Computed values

SmTlP2Se6 in P21, no. 4; r2SCAN+rVV10 shifted to the HSE06 gap (remark: 4f levels left out); calculated offset of the absorption onset above the band gap: 0.31 eV; optical absorption edge at 10 μm⁻¹ (direct transitions only): 2.84 eV; direct contribution to the absorption coefficient at 589 nm: 0.00 per μm; ideal solar conversion efficiency of a 0.5 micron thick PV cell without phonon-assisted absorption: 12.2 %
Ru2NdBa3O9 in P63/m, no. 176; r2SCAN shifted to the HSE06 gap (remark: 4f levels left out); calculated offset of the absorption onset above the band gap: 0.25 eV; optical absorption edge at 10 μm⁻¹ (direct transitions only): 1.96 eV; direct contribution to the absorption coefficient at 589 nm: 9.6 per μm; ideal solar conversion efficiency of a 0.5 micron thick PV cell without phonon-assisted absorption: 22.2 %
GeSb4Se7 in P-3m1, no. 164; r2SCAN+rVV10 shifted to the HSE06 gap; calculated offset of the absorption onset above the band gap: 0.39 eV; optical absorption edge at 10 μm⁻¹ (direct transitions only): 1.26 eV; direct contribution to the absorption coefficient at 589 nm: 76 per μm; ideal solar conversion efficiency of a 0.5 micron thick PV cell without phonon-assisted absorption: 7.8 %
TaCrMg2N4 in P2/m, no. 10; r2SCAN shifted to the HSE06 gap; calculated offset of the absorption onset above the band gap: 0.06 eV; optical absorption edge at 10 μm⁻¹ (direct transitions only): 2.60 eV; direct contribution to the absorption coefficient at 589 nm: 4.2 per μm; ideal solar conversion efficiency of a 0.5 micron thick PV cell without phonon-assisted absorption: 27.1 %
PuTl4Se4 in C2/m, no. 12; r2SCAN+rVV10 shifted to the HSE06 gap; calculated offset of the absorption onset above the band gap: 0.53 eV; optical absorption edge at 10 μm⁻¹ (direct transitions only): 1.76 eV; direct contribution to the absorption coefficient at 589 nm: 9.1 per μm; ideal solar conversion efficiency of a 0.5 micron thick PV cell without phonon-assisted absorption: 10.7 %
Ag2InGaTe4 in I-42m; r2SCAN+rVV10 shifted to the HSE06 gap; calculated offset of the absorption onset above the band gap: 0.03 eV; optical absorption edge at 10 μm⁻¹ (direct transitions only): 1.79 eV; direct contribution to the absorption coefficient at 589 nm: 14 per μm; ideal solar conversion efficiency of a 0.5 micron thick PV cell without phonon-assisted absorption: 20.1 %
InB4O7 in Pmn21; r2SCAN shifted to the HSE06 gap; calculated offset of the absorption onset above the band gap: 0.01 eV; optical absorption edge at 10 μm⁻¹ (direct transitions only): 1.82 eV
OsLiNaBr6 in P-31c, no. 163; r2SCAN+rVV10 shifted to the HSE06 gap; calculated offset of the absorption onset above the band gap: 0.08 eV; optical absorption edge at 10 μm⁻¹ (direct transitions only): 1.48 eV; direct contribution to the absorption coefficient at 589 nm: 2.0 per μm; ideal solar conversion efficiency of a 0.5 micron thick PV cell without phonon-assisted absorption: 27.5 %